## wurtzite AlN (P6_3mc), beryllium–zinc defect pair (Be_Al–Zn_Al), charge -1, spin 1/2, about Cs symmetry, nucleus: N with 3 Al at 1.85 to 1.88 Å and 1 Zn at 1.98 Å, 3.36 Å from the atom with the most spin, mean of 2 alike
hybrid DFT (HSE06) results
principal component of A(¹⁴N) with the smallest absolute value: -0.23 MHz
intermediate-magnitude principal value of the ¹⁴N hyperfine tensor: -0.26 MHz
largest-magnitude principal component of the nitrogen-14 hyperfine interaction: 6.22 MHz
core-polarization correction to the ¹⁴N Fermi-contact hyperfine coupling: -2.04 MHz